Computed values

[r2SCAN+rVV10] Cs5RuO4F2 [Amm2]: conduction-band effective mass along a = 23 mₑ
[r2SCAN+U] cobalt antimonate [P-31m]: modulus of rigidity (G) = 65.7 GPa, tensile modulus = 171 GPa, Poisson's ratio ν = 0.30, crystallographic density D_x = 6.32 g/cm^3, bulk modulus = 132 GPa, A^U = 0.71
[r2SCAN+rVV10] Na2UPu2S6 [C2/m]: distance to the convex hull = 63 meV per atom, atomisation energy per atom = 4.95 eV atom⁻¹, crystallographic density D_x = 5.78 g/cm^3, ΔE_f with SOC = -1.843 eV atom⁻¹
[r2SCAN+U] LiPuO2 (lithium plutonium oxide) [P2_1/c]: distance to the convex hull = 33 meV per atom, crystallographic density D_x = 8.14 g/cm^3
[r2SCAN+rVV10 shifted to the HSE06 gap] C10H24N2NiO6 [C2]: photon energy at which the direct absorption coefficient reaches 1 μm⁻¹ = 5.94 eV, computed energy difference ΔE (absorption onset minus band gap) = 0.39 eV, photon energy at which the direct absorption coefficient reaches 10 μm⁻¹ = 7.19 eV, α_dir(589 nm) = 0.00 per μm, theoretical maximum power conversion efficiency of a 0.5 μm thick solar cell from direct absorption = 0.0 %
[r2SCAN+rVV10] SrEuI4 [P2/m]: effective electron mass in the b direction = 0.46 mₑ, electron effective mass at 6° from the normal to the ab plane = 0.68 mₑ, electron effective mass along a direction 6° from [100] = 0.83 mₑ
[r2SCAN+rVV10] Ba2CaPd3Bi4 [P-4m2]: avg. Bader vol. (Ba) = 28.4 Å3, avg. Bader vol. (Ca) = 14.8 Å3, avg. Bader vol. (Pd) = 25.7 Å3, avg. Bader vol. (Bi) = 33.4 Å3
[r2SCAN+U+rVV10] Tl6Mn3Br14 (thallium manganese bromide) [P1]: distance to the convex hull = 64 meV per atom, crystallographic density D_x = 5.70 g/cm^3, ΔE_f with SOC = -0.922 eV atom⁻¹
[r2SCAN+rVV10] Co2VTe6 (cobalt vanadium telluride) [C2/m]: avg. Bader vol. (Co) = 11.9 Å3, avg. Bader vol. (V) = 11.2 Å3, avg. Bader vol. (Te) = 30.7 Å3
[r2SCAN] HfAuIn intermetallic [F-43m]: C11 = 186 GPa, C12 = 94.9 GPa, C44 = 71.5 GPa
[r2SCAN+rVV10] InSbO3 [R-3]: Sb quadrupolar coupling magnitude = 421 MHz, highest zero-field quadrupole resonance frequency of the Sb nuclei = 126 MHz, V_zz(O) = 8.69 ×10²¹ V/m², asymmetry parameter η of the O EFG tensor = 0.92, O quadrupolar coupling magnitude = 5.38 MHz, highest zero-field quadrupole resonance frequency of the O nuclei = 1.44 MHz
[r2SCAN+U+rVV10 shifted to the HSE06 gap] (NH4)2Co(SO4)2·6H2O Tutton salt: long-wavelength index of refraction = 1.53, optical dielectric constant = 2.33, refractive index at 589 nm = 1.53, double refraction at long wavelengths = 0.017, birefringence (λ = 589 nm) = 0.017, reciprocal dispersive power = 79; vs lab value: refractive index = 1.503 (monoclinic, at 589 nm, greatest principal value), size of the birefringence = 0.013 (monoclinic Tutton's salt, single crystal, at 589 nm)
[r2SCAN] Y2Au2In3 intermetallic [C2/m]: avg. Bader charge (Y) = 1.70 e, avg. Bader charge (Au) = -1.52 e, avg. Bader charge (In) = -0.12 e
[r2SCAN] ZnZr4N3 [P63/mmc]: width of the energy range where the principal components of Re ε differ in sign = 0.00 eV, mean imaginary part of the interband dielectric function from 800 to 2500 nm = 47
[r2SCAN+rVV10] PtP2S6 [R3]: C11 = 119 GPa, C12 = 30.6 GPa, C13 = 5.7 GPa, C33 = 32.1 GPa, C44 = 6.1 GPa, C14 = -0.3 GPa
[HSE06] phosphorus trioxide [P2_1/c]: computed smallest direct band-gap energy E_g,dir = 4.88 eV, computed E_g (with SOC) = 4.76 eV
[r2SCAN] ZrP2S6 [R3]: r2SCAN band gap before spin-orbit correction = 2.11 eV
[r2SCAN] Pd4CuSb (palladium copper antimonide) [Cmmm]: free-carrier plasma frequency = 5.85 eV, √⟨v_F²⟩ = 7.13 ×10⁵ m/s, ρ_0 × λ = 10.7 ×10⁻¹⁶ Ω m², smallest principal plasma frequency = 5.65 eV, largest principal plasma frequency = 5.99 eV, resistivity–mean free path product along the best axis = 9.86 ×10⁻¹⁶ Ω m²
[r2SCAN] Ca2CuAl7 intermetallic [P-4m2]: heat of formation = -0.2 eV atom⁻¹
[r2SCAN] Ti4VCo3 intermetallic [Pmmm]: volume-specific absorption cross-section σ_abs/V of a small sphere in H₂O (400–700 nm) = 8.8 μm²/μm³, volume-specific absorption cross-section σ_abs/V of a small sphere in H₂O (700–1350 nm) = 4.7 μm²/μm³
[r2SCAN+U+rVV10] LiTi2I6 (lithium titanium iodide) [P-1]: V_zz(Li) = 0.044 ×10²¹ V/m², asymmetry parameter η of the Li EFG tensor = 0.75, Li quadrupolar coupling magnitude = 0.042 MHz, highest zero-field quadrupole resonance frequency of the Li nuclei = 0.023 MHz
[r2SCAN] BaSrZnF6 [P-31c]: density-of-states mass of conduction electrons = 0.54 mₑ, conduction band effective density of states N_c at 300 K = 1e+19 per cm³, energy separation between the two lowest conduction bands = 1.27 eV, m_h* = 9.0 mₑ, valence band DOS mass = 18 mₑ, effective valence band density of states (300 K) = 1.9e+21 per cm³
[r2SCAN] Y2MnIr3Ge4 (yttrium manganese iridium germanide) [P-4m2], iridium-193 Mössbauer spectra: average Mössbauer isomer shift (IS) referenced to iridium metal = 0.45 mm/s
[r2SCAN with spin–orbit coupling] Ag2Rh2TiS6 (silver rhodium titanium sulfide) [C2/m]: hole-band spin splitting = 0.00 meV, spin-splitting coefficient α_VB = 0.00 eV Å, conduction-band spin splitting Δ_c = 0.00 meV, conduction-band spin-splitting coefficient α = 0.00 eV Å
[r2SCAN] CrNi3Pt intermetallic [C2/m]: DOS(E_F) (with SOC) = 1.00 per eV per atom, cohesive energy with SOC = 4.55 eV atom⁻¹
[r2SCAN+rVV10] Ag2MgCl5 (silver magnesium chloride) [C2/m]: atomic volume = 23 A^3/atom
[r2SCAN] Ti3C2 (titanium carbide) [Fddd]: unscreened free-carrier plasma energy ħω_p = 2.58 eV, minimum Drude plasma frequency over polarization directions = 2.25 eV, lowest volume plasmon energy E_p = 18.71 eV, opaque-surface solar absorptance α_sol = 50 %, visible transmittance T_vis at a film thickness of 10 nm = 33 %, width of the energy range where the principal components of Re ε differ in sign = 0.00 eV
[r2SCAN+rVV10] RbAgH2Cl4 [I222]: density-of-states mass of conduction electrons = 0.47 mₑ, conduction band effective density of states N_c at 300 K = 8.2e+18 per cm³, energy separation between the two lowest conduction bands = 2.58 eV, m_h* = 5.7 mₑ, valence band DOS mass = 5.3 mₑ, effective valence band density of states (300 K) = 3e+20 per cm³
[r2SCAN+rVV10] CaMo6Te8 [R-3]: 4d-projected electron count per Mo site in the occupied bands = 5.3, centroid of the occupied Mo 4d PDOS (E_F = 0) = -2.44 eV, 5s-projected electron count per Te site in the occupied bands = 1.8, centroid of the occupied Te 5s PDOS (E_F = 0) = -11.57 eV, 5p-projected electron count per Te site in the occupied bands = 4.4, centroid of the occupied Te 5p PDOS (E_F = 0) = -3.18 eV
[r2SCAN] FeNiRuAl intermetallic [F-43m]: orbital-resolved DOS at E_F for Fe 3d (eV⁻¹ per Fe atom) = 0.76, orbital-resolved DOS at E_F for Ni 3d (eV⁻¹ per Ni atom) = 0.81, orbital-resolved DOS at E_F for Ru 4d (eV⁻¹ per Ru atom) = 0.32, orbital-resolved DOS at E_F for Al 3p (eV⁻¹ per Al atom) = 0.19
[r2SCAN] TlSbO4 [Cmmm]: avg. Bader charge (Tl) = 1.76 e, avg. Bader charge (Sb) = 3.04 e, avg. Bader charge (O) = -1.20 e
[HSE06] C15H13F2NO4 [P-1]: computed smallest direct band-gap energy E_g,dir = 3.42 eV, computed E_g (with SOC) = 3.34 eV